DFT results

Crystal  Symmetry  System  Theory  Remark  Result
ZrSeHI  R3m  atomically thin sheet, N = 2 layers  HSE06+D3(BJ)  -  calculated lowest direct band-gap energy E_dir 1.042 eV
Mg2AuSn  P4/mmm  -  DFT-PBEsol  without LO-TO splitting  ω_max(Γ) 240 cm^-1
HfTi3CrC5  R3m  neutral Hf vacancy, 40-atom cell, from the pure elements  DFT (r2SCAN)  doubtful: the cells may be in different spin or electronic states, so their differences needn't come from the stated change  E_f 7.16 eV
SrPuO4  R-3m  -  LDA+U  -  net magnetic moment μ 0.33 μB per atom
YPSe4  P-1  atomically thin sheet, 1-layer  HISS  -  calculated bandgap 2.79 eV
BaGa5  P6/mmm  (11-20) surface plane, t_film = 9.1 Å  BEEF-vdW  -  calculated bandgap 0.00 eV
HfNb4N5  I4/m  (100) surface, 10.5 Å film  DFT (r2SCAN)  -  work function φ 3.16 eV
Lu2SiO5  P21/c  Ga substituting for Si, 1 in 4  DFT-PBEsol  -  substitutional energy 5.42 eV
Pb5SnS6  P2/m  -  TASK  -  calculated bandgap 1.02 eV
NiO  P42/mmc  -  DFT (LDA)  -  electronic density of states near the Fermi level (within about 0.4 eV) 0.532 states/eV per atom
LaCrCl2F4  I4/mmm  -  optPBE-vdW  -  average volume per atom 23.3 A^3/atom
HfPdAgIn  F-43m  (110) surface plane, t_film = 11.6 Å  DFT (r2SCAN)  -  work function φ 4.32 eV